PBE+D3(BJ) gives Hf4ZrS10 [C2/m] a hole mass (harmonic mean over directions) of 0.650 m_e.

HSE06@PBE predicts that the (001) rock-salt BaO surface (11.2 Å film) has a computed smallest direct gap of 3.457 eV. When bulk BaO (NaCl type, Fm-3m) is measured, the smallest direct gap is 3.98 eV (single crystal, 2 K, direct gap at X point).

GGA-PBE gives the (010) marcasite-type CrSb$_2$ surface (13.8 Å film) (remark: not the ground state) a work function of 4.65 eV.

GGA-PBE gives the (010) orthorhombic WMo surface [Cmmm, No. 65] (11.2 Å film) a surface energy of 3.02 J/m².